LiOsO₃ (R3̄c) ((0001)-plane biaxial strain: +1.5%) was studied in DFT (r2SCAN), where its volume equals 9.9 Å³ per atom.